First-principles data

Formula	Case	Theory	Remark	Result
amorphous InGaZnO4 of low density (4.75 g/cm³)	Zn atom (bonded to 4 O; 1.94 Å from the defect) at an O vacancy (charge +2; the missing O was bonded to 1 In, 1 Ga and 1 Zn; nearest metals Zn at 1.9 Å, In at 2.2 Å, Ga at 2.5 Å, Ga at 3.2 Å and Ga at 3.3 Å)	HSE06 on r²SCAN geometries	such values missed their lab check; a learned potential made the glass	electric quadrupole interaction constant C_Q(⁶⁷Zn) 23.4 MHz
amorphous In-Ga-Zn oxide (In:Ga:Zn = 2:1:2)	Zn atom (neighbours O at 1.91, 2.04 and 2.04 Å; H at 1.71 Å; nearest metal Zn at 2.78 Å; 1.71 Å from the defect) at an O vacancy holding two H (charge +2; as one H on metal and a hydroxyl; the missing O was bonded to 1 In, 1 Ga and 2 Zn; nearest metals Zn at 1.8 Å, Zn at 2.0 Å, Ga at 2.2 Å, In at 2.9 Å and Zn at 3.3 Å)	r2SCAN	such values missed their lab check; a learned potential made the glass	electric quadrupole interaction constant C_Q(⁶⁷Zn) 21.2 MHz; EFG asymmetry parameter η 0.71
amorphous oxide with a metal composition of In:Ga:Zn = 5:1:6	Zn atom (bonded to 5 O at 1.98 to 2.43 Å), defect-free, melt-quenched sample 4	HSE06 on r²SCAN geometries	such values missed their lab check; a learned potential made the glass	electric quadrupole interaction constant C_Q(⁶⁷Zn) 24.5 MHz
amorphous In-Ga-Zn oxide (In:Ga:Zn = 1:3:2)	Zn atom (bonded to 4 O; 2.94 Å from the defect) at an O vacancy holding two H (charge +2; as one H on metal and a hydroxyl; the missing O was bonded to 1 In, 1 Ga and 2 Zn; nearest metals Ga at 1.7 Å, Zn at 2.1 Å, Zn at 2.3 Å, In at 2.8 Å and Ga at 3.5 Å)	LAK on r²SCAN geometries	such values missed their lab check; a learned potential made the glass	electric quadrupole interaction constant C_Q(⁶⁷Zn) 18.8 MHz
amorphous oxide with a metal composition of In:Ga:Zn = 1:3:6	Zn atom (bonded to 4 O; 2.68 Å from the defect) at interstitial H (charge -1; as a hydroxyl; nearest metals Zn at 2.4 Å, Zn at 2.7 Å, In at 2.7 Å, In at 2.7 Å and In at 2.8 Å)	HSE06 on r²SCAN geometries	such values missed their lab check; a learned potential made the glass; metals trap two of the electrons, and in HSE06 such forms are almost never as stable as charge +1; includes a lasting rearrangement of the glass	electric quadrupole interaction constant C_Q(⁶⁷Zn) 14.0 MHz
In-Zn-O in the amorphous phase (In:Zn at. ratio 1:3)	Zn atom (bonded to 4 O; 2.99 Å from the defect) at interstitial H (charge -1; as a hydroxyl; nearest metals Zn at 2.3 Å, Zn at 2.5 Å, Zn at 2.6 Å, In at 2.7 Å and Zn at 3.0 Å)	HSE06 on r²SCAN geometries	such values missed their lab check; a learned potential made the glass; it may ionize in a larger cell; metals trap two of the electrons, and in HSE06 such forms are almost never as stable as charge +1	electric quadrupole interaction constant C_Q(⁶⁷Zn) 11.5 MHz
Ga-Zn-O in the amorphous phase (Ga:Zn at. ratio 1:2)	Zn atom (neighbours O at 1.92, 1.94, 1.97 and 2.17 Å; nearest metal Ga at 2.91 Å; 2.41 Å from the defect) at interstitial H (charge +1; as a hydroxyl; nearest metals Zn at 2.3 Å, Zn at 2.4 Å, Ga at 2.5 Å, Zn at 2.5 Å and Zn at 2.6 Å)	r2SCAN	such values missed their lab check; a learned potential made the glass	electric quadrupole interaction constant C_Q(⁶⁷Zn) 22.7 MHz; EFG asymmetry parameter η 0.32
amorphous oxide with a metal composition of In:Ga:Zn = 1:1:2	Zn atom (with a share of the trapped electrons; neighbours O at 2.00, 2.18 and 2.19 Å; nearest metal In at 2.56 Å; 1.62 Å from the defect) at an O vacancy holding one H (charge -1; as H on metal; the missing O was bonded to 1 In and 2 Zn; nearest metals Zn at 1.6 Å, Zn at 1.9 Å, In at 2.0 Å, Zn at 3.0 Å and Zn at 3.1 Å)	LAK on r²SCAN geometries	such values missed their lab check; a learned potential made the glass; it may ionize in a larger cell; metals trap two of the electrons, and in HSE06 such forms are almost never as stable as charge +1	electric quadrupole interaction constant C_Q(⁶⁷Zn) -23.9 MHz; EFG asymmetry parameter η 0.78
amorphous In-Ga-Zn oxide (In:Ga:Zn = 1:1:4)	Zn atom (bonded to 4 O; 2.55 Å from the defect) at an O vacancy holding one H (charge +1; as H on metal; the missing O was bonded to 4 Zn; nearest metals Zn at 2.1 Å, Zn at 2.3 Å, Zn at 2.4 Å, Zn at 2.6 Å and Zn at 3.3 Å)	HSE06 on r²SCAN geometries	such values missed their lab check; a learned potential made the glass; includes a lasting rearrangement of the glass	electric quadrupole interaction constant C_Q(⁶⁷Zn) 20.3 MHz
amorphous oxide with a metal composition of In:Ga:Zn = 2:1:1	Zn atom (bonded to 4 O; 3.64 Å from the defect) at an O vacancy (charge +2; the missing O was bonded to 3 In and 1 Zn; nearest metals Zn at 2.1 Å, In at 2.2 Å, In at 2.8 Å, In at 2.9 Å and Ga at 3.1 Å)	HSE06 on r²SCAN geometries	such values missed their lab check; a learned potential made the glass; includes a lasting rearrangement of the glass; the sign means little, as η is near 1	electric quadrupole interaction constant C_Q(⁶⁷Zn) -23.7 MHz
amorphous oxide with a metal composition of In:Ga:Zn = 2:2:1	Zn atom (bonded to 5 O; 3.33 Å from the defect) at interstitial H (charge +1; as a hydroxyl; nearest metals Zn at 2.5 Å, Zn at 2.7 Å, Ga at 2.8 Å, In at 2.8 Å and In at 2.9 Å)	LAK on r²SCAN geometries	such values missed their lab check; a learned potential made the glass	electric quadrupole interaction constant C_Q(⁶⁷Zn) -20.0 MHz